Simulation summary

According to Boltzmann equation in the hybrid HSE06, with Ca's mass set to 160, grossite (monocalcium dialuminate) (temperature: 300, mass of: Ca, mass: 160.0) has an average lattice thermal conductivity at 300 K from the Boltzmann transport equation (HSE06, mass of one element changed) of 6.91 W/m·K, a lattice thermal conductivity along the most conductive direction at 300 K from the Boltzmann transport equation (HSE06, atomic mass of one element changed) of 9.02 W/m·K, a phonon thermal conductivity κph in the lowest-κ direction at 300 K, from the Boltzmann equation with the HSE06 hybrid functional and a modified mass for one element of 5.83 W/m·K, a lattice thermal conductivity anisotropy ratio κ_max/κ_min at 300 K (BTE, HSE06, one element's mass changed) of 1.55, an average isotopically pure lattice thermal conductivity at 300 K (BTE, HSE06, atomic mass of one element changed) of 6.98 W/m·K and a mean relative phonon linewidth at 300 K (BTE, HSE06, one element's mass changed) of 1.21 %.
At the Boltzmann equation in the hybrid HSE06, with Si's mass set to 65.4 level, chalcopyrite zinc silicon diarsenide (temperature: 300, mass of: Si, mass: 65.4) shows an average lattice thermal conductivity at 300 K from the Boltzmann transport equation (HSE06, mass of one element changed) of 20.80 W/m·K, a lattice thermal conductivity along the most conductive direction at 300 K from the Boltzmann transport equation (HSE06, atomic mass of one element changed) of 21.66 W/m·K, a phonon thermal conductivity κph in the lowest-κ direction at 300 K, from the Boltzmann equation with the HSE06 hybrid functional and a modified mass for one element of 20.36 W/m·K, a lattice thermal conductivity anisotropy ratio κ_max/κ_min at 300 K (BTE, HSE06, one element's mass changed) of 1.06, an average isotopically pure lattice thermal conductivity at 300 K (BTE, HSE06, atomic mass of one element changed) of 21.27 W/m·K and a mean relative phonon linewidth at 300 K (BTE, HSE06, one element's mass changed) of 0.57 %.
According to Boltzmann equation in the hybrid HSE06, with Cd's mass set to 200.6, Mg3CdO4 (space group Pmn2_1) (temperature: 300, mass of: Cd, mass: 200.6) has an average lattice thermal conductivity at 300 K from the Boltzmann transport equation (HSE06, mass of one element changed) of 20.97 W/m·K, a lattice thermal conductivity along the most conductive direction at 300 K from the Boltzmann transport equation (HSE06, atomic mass of one element changed) of 24.28 W/m·K, a phonon thermal conductivity κph in the lowest-κ direction at 300 K, from the Boltzmann equation with the HSE06 hybrid functional and a modified mass for one element of 18.58 W/m·K, a lattice thermal conductivity anisotropy ratio κ_max/κ_min at 300 K (BTE, HSE06, one element's mass changed) of 1.31, an average isotopically pure lattice thermal conductivity at 300 K (BTE, HSE06, atomic mass of one element changed) of 22.20 W/m·K and a mean relative phonon linewidth at 300 K (BTE, HSE06, one element's mass changed) of 0.77 %.
According to Boltzmann equation in the hybrid HSE06, with In's mass set to 178, cubic spinel cadmium indium oxide (temperature: 300, mass of: In, mass: 178.0) has an average lattice thermal conductivity at 300 K from the Boltzmann transport equation (HSE06, mass of one element changed) of 16.66 W/m·K, a lattice thermal conductivity along the most conductive direction at 300 K from the Boltzmann transport equation (HSE06, atomic mass of one element changed) of 16.66 W/m·K, a phonon thermal conductivity κph in the lowest-κ direction at 300 K, from the Boltzmann equation with the HSE06 hybrid functional and a modified mass for one element of 16.66 W/m·K, a lattice thermal conductivity anisotropy ratio κ_max/κ_min at 300 K (BTE, HSE06, one element's mass changed) of 1.00, an average isotopically pure lattice thermal conductivity at 300 K (BTE, HSE06, atomic mass of one element changed) of 16.78 W/m·K and a mean relative phonon linewidth at 300 K (BTE, HSE06, one element's mass changed) of 1.47 %.
At the Boltzmann equation in the hybrid HSE06, with Ir's mass set to 56 level, FeIrO4 (space group Cmmm) (temperature: 300, mass of: Ir, mass: 56.0) (remark: without scattering by spins) shows an average lattice thermal conductivity at 300 K from the Boltzmann transport equation (HSE06, mass of one element changed) of 25.43 W/m·K, a lattice thermal conductivity along the most conductive direction at 300 K from the Boltzmann transport equation (HSE06, atomic mass of one element changed) of 37.22 W/m·K, a phonon thermal conductivity κph in the lowest-κ direction at 300 K, from the Boltzmann equation with the HSE06 hybrid functional and a modified mass for one element of 14.98 W/m·K, a lattice thermal conductivity anisotropy ratio κ_max/κ_min at 300 K (BTE, HSE06, one element's mass changed) of 2.49, an average isotopically pure lattice thermal conductivity at 300 K (BTE, HSE06, atomic mass of one element changed) of 25.55 W/m·K and a lattice thermal conductivity along the a axis at 300 K from the Boltzmann transport equation using HSE06, with the mass of one element altered of 14.98 W/m·K.
At the Boltzmann equation in the hybrid HSE06, with Mg's mass set to 200 level, MgPt3O6 (space group Cmmm) (temperature: 300, mass of: Mg, mass: 200.0) shows an average lattice thermal conductivity at 300 K from the Boltzmann transport equation (HSE06, mass of one element changed) of 17.90 W/m·K, a lattice thermal conductivity along the most conductive direction at 300 K from the Boltzmann transport equation (HSE06, atomic mass of one element changed) of 26.96 W/m·K, a phonon thermal conductivity κph in the lowest-κ direction at 300 K, from the Boltzmann equation with the HSE06 hybrid functional and a modified mass for one element of 11.96 W/m·K, a lattice thermal conductivity anisotropy ratio κ_max/κ_min at 300 K (BTE, HSE06, one element's mass changed) of 2.25, an average isotopically pure lattice thermal conductivity at 300 K (BTE, HSE06, atomic mass of one element changed) of 18.62 W/m·K and a mean relative phonon linewidth at 300 K (BTE, HSE06, one element's mass changed) of 1.10 %.
At the Boltzmann equation in the hybrid HSE06, with Au's mass set to 45 level, Sc7Au2Te2 (space group Imm2) (temperature: 300, mass of: Au, mass: 45.0) (remark: without scattering by electrons; metallic, and in good metals electrons carry most of the heat; the lattice part leaves out scattering by electrons, so may be too high) shows an average lattice thermal conductivity at 300 K from the Boltzmann transport equation (HSE06, mass of one element changed) of 2.36 W/m·K, a lattice thermal conductivity along the most conductive direction at 300 K from the Boltzmann transport equation (HSE06, atomic mass of one element changed) of 2.80 W/m·K, a phonon thermal conductivity κph in the lowest-κ direction at 300 K, from the Boltzmann equation with the HSE06 hybrid functional and a modified mass for one element of 1.93 W/m·K, a lattice thermal conductivity anisotropy ratio κ_max/κ_min at 300 K (BTE, HSE06, one element's mass changed) of 1.45, an average isotopically pure lattice thermal conductivity at 300 K (BTE, HSE06, atomic mass of one element changed) of 2.37 W/m·K and a lattice thermal conductivity along the a axis at 300 K from the Boltzmann transport equation using HSE06, with the mass of one element altered of 2.80 W/m·K.
At the Boltzmann equation in the hybrid HSE06, with Sr's mass set to 40.1 level, Sr3Al3NbSi2O14 (space group P321) (temperature: 300, mass of: Sr, mass: 40.1) shows an average lattice thermal conductivity at 300 K from the Boltzmann transport equation (HSE06, mass of one element changed) of 2.83 W/m·K, a lattice thermal conductivity along the most conductive direction at 300 K from the Boltzmann transport equation (HSE06, atomic mass of one element changed) of 3.47 W/m·K, a phonon thermal conductivity κph in the lowest-κ direction at 300 K, from the Boltzmann equation with the HSE06 hybrid functional and a modified mass for one element of 2.51 W/m·K, a lattice thermal conductivity anisotropy ratio κ_max/κ_min at 300 K (BTE, HSE06, one element's mass changed) of 1.39, an average isotopically pure lattice thermal conductivity at 300 K (BTE, HSE06, atomic mass of one element changed) of 2.85 W/m·K and a mean relative phonon linewidth at 300 K (BTE, HSE06, one element's mass changed) of 2.11 %.
At the Boltzmann equation in the hybrid HSE06, with Ba's mass set to 24 level, BaGa2SiSe6 (space group P1) (temperature: 300, mass of: Ba, mass: 24.0) shows an average lattice thermal conductivity at 300 K from the Boltzmann transport equation (HSE06, mass of one element changed) of 0.89 W/m·K, a lattice thermal conductivity along the most conductive direction at 300 K from the Boltzmann transport equation (HSE06, atomic mass of one element changed) of 0.93 W/m·K, a phonon thermal conductivity κph in the lowest-κ direction at 300 K, from the Boltzmann equation with the HSE06 hybrid functional and a modified mass for one element of 0.81 W/m·K, a lattice thermal conductivity anisotropy ratio κ_max/κ_min at 300 K (BTE, HSE06, one element's mass changed) of 1.15, an average isotopically pure lattice thermal conductivity at 300 K (BTE, HSE06, atomic mass of one element changed) of 0.91 W/m·K and a mean relative phonon linewidth at 300 K (BTE, HSE06, one element's mass changed) of 3.00 %.
At the Boltzmann equation in the hybrid HSE06, with O's mass set to 40 level, vanadium(II) oxide (VO) (space group Pmmn) (temperature: 300, mass of: O, mass: 40.0) (remark: without scattering by spins) shows an average lattice thermal conductivity at 300 K from the Boltzmann transport equation (HSE06, mass of one element changed) of 68.11 W/m·K, a lattice thermal conductivity along the most conductive direction at 300 K from the Boltzmann transport equation (HSE06, atomic mass of one element changed) of 82.17 W/m·K, a phonon thermal conductivity κph in the lowest-κ direction at 300 K, from the Boltzmann equation with the HSE06 hybrid functional and a modified mass for one element of 56.87 W/m·K, a lattice thermal conductivity anisotropy ratio κ_max/κ_min at 300 K (BTE, HSE06, one element's mass changed) of 1.45, an average isotopically pure lattice thermal conductivity at 300 K (BTE, HSE06, atomic mass of one element changed) of 68.42 W/m·K and a lattice thermal conductivity along the a axis at 300 K from the Boltzmann transport equation using HSE06, with the mass of one element altered of 82.17 W/m·K.
According to Boltzmann equation in the hybrid HSE06, with Mg's mass set to 65.4, Mg2InSbN4 (space group Pmn2_1) (temperature: 300, mass of: Mg, mass: 65.4) has an average lattice thermal conductivity at 300 K from the Boltzmann transport equation (HSE06, mass of one element changed) of 48.93 W/m·K, a lattice thermal conductivity along the most conductive direction at 300 K from the Boltzmann transport equation (HSE06, atomic mass of one element changed) of 54.99 W/m·K, a phonon thermal conductivity κph in the lowest-κ direction at 300 K, from the Boltzmann equation with the HSE06 hybrid functional and a modified mass for one element of 40.36 W/m·K, a lattice thermal conductivity anisotropy ratio κ_max/κ_min at 300 K (BTE, HSE06, one element's mass changed) of 1.36, an average isotopically pure lattice thermal conductivity at 300 K (BTE, HSE06, atomic mass of one element changed) of 56.80 W/m·K and a mean relative phonon linewidth at 300 K (BTE, HSE06, one element's mass changed) of 0.41 %.
At the Boltzmann equation in the hybrid HSE06, with S's mass set to 126 level, Ho5CuS4 (space group C2/m) (temperature: 300, mass of: S, mass: 126.0) (remark: without scattering by electrons; metallic, and in good metals electrons carry most of the heat; the lattice part leaves out scattering by electrons, so may be too high) shows an average lattice thermal conductivity at 300 K from the Boltzmann transport equation (HSE06, mass of one element changed) of 7.73 W/m·K, a lattice thermal conductivity along the most conductive direction at 300 K from the Boltzmann transport equation (HSE06, atomic mass of one element changed) of 8.66 W/m·K, a phonon thermal conductivity κph in the lowest-κ direction at 300 K, from the Boltzmann equation with the HSE06 hybrid functional and a modified mass for one element of 6.58 W/m·K, a lattice thermal conductivity anisotropy ratio κ_max/κ_min at 300 K (BTE, HSE06, one element's mass changed) of 1.32, an average isotopically pure lattice thermal conductivity at 300 K (BTE, HSE06, atomic mass of one element changed) of 7.77 W/m·K and a lattice thermal conductivity along the a axis at 300 K from the Boltzmann transport equation using HSE06, with the mass of one element altered of 7.82 W/m·K.
According to Boltzmann equation in the hybrid HSE06, with O's mass set to 32, BaTa4O6 (space group P4/mmm) (temperature: 300, mass of: O, mass: 32.0) (remark: without scattering by electrons; metallic, and in good metals electrons carry most of the heat; the lattice part leaves out scattering by electrons, so may be too high) has an average lattice thermal conductivity at 300 K from the Boltzmann transport equation (HSE06, mass of one element changed) of 10.23 W/m·K, a lattice thermal conductivity along the most conductive direction at 300 K from the Boltzmann transport equation (HSE06, atomic mass of one element changed) of 12.37 W/m·K, a phonon thermal conductivity κph in the lowest-κ direction at 300 K, from the Boltzmann equation with the HSE06 hybrid functional and a modified mass for one element of 5.94 W/m·K, a lattice thermal conductivity anisotropy ratio κ_max/κ_min at 300 K (BTE, HSE06, one element's mass changed) of 2.08, an average isotopically pure lattice thermal conductivity at 300 K (BTE, HSE06, atomic mass of one element changed) of 10.31 W/m·K and a lattice thermal conductivity along the a axis at 300 K from the Boltzmann transport equation using HSE06, with the mass of one element altered of 12.37 W/m·K.
According to Boltzmann equation in the hybrid HSE06, with Al's mass set to 52, Mg2Al3CrS8 (space group R-3m) (temperature: 300, mass of: Al, mass: 52.0) (remark: without scattering by spins) has an average lattice thermal conductivity at 300 K from the Boltzmann transport equation (HSE06, mass of one element changed) of 10.69 W/m·K, a lattice thermal conductivity along the most conductive direction at 300 K from the Boltzmann transport equation (HSE06, atomic mass of one element changed) of 11.53 W/m·K, a phonon thermal conductivity κph in the lowest-κ direction at 300 K, from the Boltzmann equation with the HSE06 hybrid functional and a modified mass for one element of 10.26 W/m·K, a lattice thermal conductivity anisotropy ratio κ_max/κ_min at 300 K (BTE, HSE06, one element's mass changed) of 1.12, an average isotopically pure lattice thermal conductivity at 300 K (BTE, HSE06, atomic mass of one element changed) of 10.75 W/m·K and a lattice thermal conductivity along the a axis at 300 K from the Boltzmann transport equation using HSE06, with the mass of one element altered of 10.26 W/m·K.
According to Boltzmann equation in the hybrid HSE06, with Rb's mass set to 7, RbYTe2 (space group P6_3/mmc) (temperature: 300, mass of: Rb, mass: 7.0) has an average lattice thermal conductivity at 300 K from the Boltzmann transport equation (HSE06, mass of one element changed) of 3.13 W/m·K, a lattice thermal conductivity along the most conductive direction at 300 K from the Boltzmann transport equation (HSE06, atomic mass of one element changed) of 3.81 W/m·K, a phonon thermal conductivity κph in the lowest-κ direction at 300 K, from the Boltzmann equation with the HSE06 hybrid functional and a modified mass for one element of 1.77 W/m·K, a lattice thermal conductivity anisotropy ratio κ_max/κ_min at 300 K (BTE, HSE06, one element's mass changed) of 2.15, an average isotopically pure lattice thermal conductivity at 300 K (BTE, HSE06, atomic mass of one element changed) of 3.18 W/m·K and a mean relative phonon linewidth at 300 K (BTE, HSE06, one element's mass changed) of 2.45 %.
According to Boltzmann equation in the hybrid HSE06, with Mg's mass set to 65.4, BaMg2Sb2 (space group P-3m1) (temperature: 300, mass of: Mg, mass: 65.4) has an average lattice thermal conductivity at 300 K from the Boltzmann transport equation (HSE06, mass of one element changed) of 4.05 W/m·K, a lattice thermal conductivity along the most conductive direction at 300 K from the Boltzmann transport equation (HSE06, atomic mass of one element changed) of 4.22 W/m·K, a phonon thermal conductivity κph in the lowest-κ direction at 300 K, from the Boltzmann equation with the HSE06 hybrid functional and a modified mass for one element of 3.70 W/m·K, a lattice thermal conductivity anisotropy ratio κ_max/κ_min at 300 K (BTE, HSE06, one element's mass changed) of 1.14, an average isotopically pure lattice thermal conductivity at 300 K (BTE, HSE06, atomic mass of one element changed) of 4.10 W/m·K and a mean relative phonon linewidth at 300 K (BTE, HSE06, one element's mass changed) of 1.09 %.